Q: What does r2SCAN meta-GGA give for layered perovskite Sr2RuO4 (space group I4/mmm)?
A: The a-axis lattice constant is 3.852 Å, the lattice parameter c is 12.79 Å, the mass per unit volume is 5.955 g/cc, the nearest-neighbor distance averaged over all atoms is 2.115 Å and the min. internuclear distance is 1.926 Å.
Experiment gives it a = 3.875, c = 12.728 Å (K2NiF4 type) and a density of 5.911 g/cm³ (K2NiF4 type).

Task: estimate the r2SCAN meta-GGA result for the neutral point defect Hf_i in HfMgO3 (space group R-3) (vs. pure elements, 40 atoms/cell).
Answer: formation energy E_f 6.71 eV

Q: What does HSE06 hybrid DFT give for the point defect Hg_Al in AlAuS2 (space group C2/c) (12.5% Hg doping)?
A: The theoretical widest gap in the density of states around EF is 1.336 eV and the theoretical electronic gap between occupied and empty levels is 0.000 eV.

Q: What does MACE-MPA-0 (machine-learned potential) give for PdPt2Sr6 (space group P-31m)?
A: The minimum optical phonon frequency ω_min at the Γ point (imaginary modes negative) is 45.84 1/cm.

Task: estimate the r2SCAN0 result for BrCs3H2 (space group P-3m1).
Answer: theoretical widest gap in the density of states around EF 4.576 eV and theoretical electronic gap between occupied and empty levels 4.576 eV

Q: What does r2SCAN+rVV10 give for an isolated sheet of MnTe6Ti2?
A: The WF is 5.01 eV.

Q: What does GGA-PBEsol give for the point defect Cr_Ni in trirutile NiO6Ta2 (12.5% Cr doping)?
A: The net spin magnetic moment per cell is 16 μB and the largest local magnetic moment (spin contribution) is 2.471 μB.

Q: What does HSE06 hybrid DFT give for Mg2O6WZn (space group R3)?
A: The theoretical widest gap in the density of states around EF is 4.653 eV and the theoretical electronic gap between occupied and empty levels is 4.653 eV.

Task: estimate the PET-OMat-S (machine-learned potential) result for the neutral point defect Ge_i in CaCoGe2Ni (space group I-4m2) (vs. pure elements, 25 atoms/cell).
Answer: formation energy E_f 2.71 eV

Q: What does r2SCAN+D4 give for the (110) facet of BeCN2 (space group I-42d) (13.6 Å thick)?
A: The VBM depth below vacuum is 6.81 eV.

Q: What does GGA-PBEsol give for the point defect Ga_Al in AlNi5 (space group Cmmm) (substitution level 1/6)?
A: The ΔE_sub is 0.52 eV.

Task: estimate the GGA-PBEsol result for Ga substituting for Al (next to 10 Al and 3 Co) in Co2Al5 (space group P63/mmc) (1 in 20).
Answer: density of states N(E) averaged over approximately EF ± 0.4 eV 0.284 states/eV per atom

Task: estimate the r2SCAN-L result for AlNi6Ti5 (space group Immm).
Answer: theoretical band gap 0.00 eV

Q: What does GGA-PBEsol give for the point defect N_O (4-fold site) in Ge2MnNaO6 (space group C2/c) (8.33% N doping)?
A: The net spin magnetic moment per cell is 7 μB and the largest local magnetic moment (spin contribution) is 3.154 μB.

Task: estimate the optPBE-vdW result for the neutral point defect Vac_O (next to 1 Cu) in Ba2CuO4 (space group I4/mmm) (cell size N_atoms = 35) (remark: doubtful: the average over energy may be far from the value at the Fermi level itself, and can even change the other way).
Answer: density of states N(E) averaged over approximately EF ± 0.4 eV 0.454 states/eV per atom

Task: estimate the r2SCAN meta-GGA result for the point defect S_Te (site 1 of 4) in Cd4MgSeTe4 (space group Cm) (substitution level 1/12).
Answer: a-axis lattice constant 15.02 Å, unit cell dimension b 4.536 Å, lattice parameter c 11.09 Å, average distance from the impurity site to the 4 nearest atoms 2.585 Å and change in cell volume per atom -2.150 %

Task: estimate the HSE06 hybrid DFT result for the (110) facet of Ge2In4Sr3 (space group C2/m) (4.3 Å thick) (remark: doubtful: it includes the strain energy of another functional's geometry).
Answer: specific surface energy 0.66 J/m2

Task: estimate the r2SCAN+SOC result for Hf substituting for Mo in TaMoN (space group P4/nmm) (1 in 8).
Answer: density of states N(E) averaged over approximately EF ± 0.4 eV 0.305 states/eV per atom

Task: estimate the HSE06 hybrid DFT result for AgAu8Zn6 (space group R-3).
Answer: density of states N(E) averaged over approximately EF ± 0.4 eV 0.238 states/eV per atom

Q: What does LAK give for Ge2Ni6Si2Ti (space group Amm2) (remark: doubtful: it includes the strain energy of another functional's geometry)?
A: The E_mix (ref. Ni6TiGe4 and Ni6TiSi4, both P-6m2) is -11.41 meV/atom.

Task: estimate the BEEF-vdW result for the point defect Ni_Ru in Co6Ru (space group R-3m) (14.3% Ni doping).
Answer: density of states N(E) averaged over approximately EF ± 0.4 eV 1.231 states/eV per atom, spin polarization near the Fermi level -48.39 %, net spin magnetic moment per cell 66.36 μB and largest local magnetic moment (spin contribution) 1.664 μB

Task: estimate the HSE06 hybrid DFT result for the neutral point defect Vac_In in HfInPd6 (space group P4/mmm) (vs. pure elements, 32 atoms/cell) (remark: doubtful: it includes the strain energy of another functional's geometry).
Answer: formation energy E_f 3.86 eV

Q: What does GGA-PBEsol give for VPt2Ni (space group F222)?
A: The theoretical band gap is 0.00 eV.

Q: What does optPBE-vdW give for TaNb2W2Mo (space group Cmmm) (remark: doubtful: it includes the strain energy of another functional's geometry)?
A: The E_f is -0.07 eV per atom.

Q: What does HSE06 hybrid DFT give for the point defect S_Se (site 2 of 3) in Cd3Se2Te (space group Fdd2) (substitution level 1/8)?
A: The theoretical widest gap in the density of states around EF is 1.469 eV and the theoretical electronic gap between occupied and empty levels is 1.469 eV.

Q: What does DFT-LDA give for ordered In0.5Ga0.5As (space group R-3m)?
A: The density of states N(E) averaged over approximately EF ± 0.2 eV is 0.552 states/eV per atom and the average vF is 7.849 10⁵ m/s.

Task: estimate the rev-vdW-DF2 result for a sheet of W2MoS4Te2 (space group Cm) (1 layer) (remark: doubtful).
Answer: conduction-band effective mass 0.84 mₑ

Task: estimate the HSE06 hybrid DFT result for a neutral Ga vacancy (site 4 of 4) in Ga4Al3AsSb6 (space group P1) (42-atom cell) (remark: doubtful: a hybrid seldom loses a moment, so this one has probably kept a false state from its start).
Answer: theoretical electronic gap between occupied and empty levels 0.000 eV, net spin magnetic moment per cell 0.000 μB and largest local magnetic moment (spin contribution) 0.005 μB

Task: estimate the r2SCAN meta-GGA result for Fe substituting for V in VRh3 (space group Pm-3m) (12.5% Fe).
Answer: a-axis lattice constant 3.775 Å, average distance from the impurity site to the 12 nearest atoms 2.688 Å and change in cell volume per atom 0.083 %

Q: What does HSE12s give for the (010) surface of Au3AgSn2 (space group Cmcm) (7.6 Å film)?
A: The density of states N(E) averaged over approximately EF ± 0.2 eV is 0.337 states/eV per atom.

Q: What does r2SCAN meta-GGA give for the (10-10) facet of AsPt (space group P63/mmc) (13.4 Å thick)?
A: The WF is 4.93 eV.

Task: estimate the rev-vdW-DF2 result for the point defect Br_Se (site 1 of 3) in ordered PtS0.5Se1.5 (space group P3m1) (16.7% Br doping).
Answer: density of states N(E) averaged over approximately EF ± 0.4 eV 0.378 states/eV per atom